1. Ca<sub>3</sub>MoO<sub>6</sub> in #36: HSE06 theoretical minimum direct energy gap 2.88 eV, theoretical band gap with SOC 2.83 eV
2. Nd<sub>3</sub>AlO<sub>6</sub> in #36: HSE06 (remark: 4f levels left out) theoretical minimum direct energy gap 5.82 eV, theoretical band gap with SOC 5.72 eV
3. SrAs2O6 in P63/mcm: HSE06 theoretical minimum direct energy gap 5.97 eV, theoretical band gap with SOC 5.69 eV, ρ<sub>calc</sub> 4.97 g/cc, energy above the convex hull of competing phases -81 meV atom⁻¹
4. BaSI in #71: HSE06 theoretical minimum direct energy gap 3.31 eV
5. Ba<sub>3</sub>Sn<sub>2</sub> in #96: HSE06 theoretical minimum direct energy gap 0.92 eV, theoretical band gap with SOC 0.71 eV
6. Aurivillius-phase SBT in #36: HSE06 theoretical minimum direct energy gap 3.81 eV, ρ<sub>calc</sub> 8.60 g/cc, energy above the convex hull of competing phases -12 meV atom⁻¹ [measured: band gap = 3.94 eV (photoconductivity), density = 8.801 g/cm³ (from XRD lattice parameters)]
7. Ti<sub>8</sub>O<sub>13</sub> in #2: HSE06 theoretical minimum direct energy gap 1.88 eV, ρ<sub>calc</sub> 4.30 g/cc, energy above the convex hull of competing phases 10 meV atom⁻¹
8. Bi<sub>2</sub>O<sub>2</sub>(SO<sub>3</sub>) in #1: HSE06 theoretical minimum direct energy gap 3.82 eV
9. LiSmTe<sub>2</sub> in #166: HSE06 (remark: 4f levels left out) theoretical minimum direct energy gap 2.72 eV
10. monazite-type bismuth(III) arsenate: HSE06 theoretical minimum direct energy gap 4.97 eV, theoretical band gap with SOC 4.31 eV, ρ<sub>calc</sub> 7.04 g/cc, energy above the convex hull of competing phases 10 meV atom⁻¹ [measured: density = 7.14 g/cm³ (monoclinic, 298 K)]
11. GdAuTe<sub>2</sub> in #12: HSE06 theoretical minimum direct energy gap 1.13 eV
12. Ra<sub>3</sub>Y<sub>4</sub>O<sub>9</sub> in #155: HSE06 theoretical minimum direct energy gap 4.40 eV
13. Pb<sub>3</sub>CdNb<sub>2</sub>O<sub>9</sub> in #8: r2SCAN theoretical minimum direct energy gap 3.13 eV
14. Gd<sub>3</sub>AlO<sub>6</sub> in #36: HSE06 theoretical minimum direct energy gap 5.91 eV, theoretical band gap with SOC 5.82 eV
15. wurtzite cadmium(II) oxide in #186: HSE06 theoretical minimum direct energy gap 1.11 eV [measured: CdO (Fm-3m): smallest direct gap = 2.29 eV (polycrystal, optical, degenerate n-type, annealed at 1000 C, Burstein-shifted, photocurrent spectroscopy)]
16. Cu<sub>2</sub>MgIn<sub>2</sub>S<sub>5</sub> in #20: HSE06 theoretical minimum direct energy gap 1.54 eV
17. CsPd2O3 in R-3m: HSE06 theoretical minimum direct energy gap 2.20 eV, theoretical band gap with SOC 1.81 eV
18. Mg<sub>3</sub>NiO<sub>4</sub> in #166: HSE06 theoretical minimum direct energy gap 5.44 eV
19. CdIn<sub>4</sub>Sb<sub>4</sub>S in #160: HSE06 theoretical minimum direct energy gap 0.24 eV
20. CsMg<sub>4</sub>P<sub>3</sub> in #123: HSE06 theoretical minimum direct energy gap 2.17 eV, ρ<sub>calc</sub> 2.66 g/cc, energy above the convex hull of competing phases -5 meV atom⁻¹
21. Mg<sub>2</sub>Ni<sub>2</sub>Ta<sub>2</sub>O<sub>9</sub> in #165: r2SCAN+U theoretical minimum direct energy gap 3.99 eV, theoretical band gap with SOC 3.92 eV
22. In5As3Se3 in Pmm2: HSE06 theoretical minimum direct energy gap 0.87 eV
23. KAsO<sub>3</sub> (potassium metaarsenate) in #2: HSE06 theoretical minimum direct energy gap 5.36 eV
24. Hg3(AsO4)2 in P21/c: HSE06 theoretical minimum direct energy gap 2.77 eV